First-principles data

With r²SCAN+rVV10, we obtain for SrAgSbSe3 (P21/m) an energy separation ΔE to the next valence band of 0.08 eV.
With r²SCAN+rVV10, we obtain for antifluorite potassium sulfide an energy separation ΔE to the next valence band of 0.00 eV.
Calculations on Er2Ge2O7 (P41212) with r²SCAN yield an energy separation ΔE to the next valence band of 0.00 eV.
With r²SCAN+rVV10, we obtain for spinel Lu2MgSe4 an energy separation ΔE to the next valence band of 0.00 eV.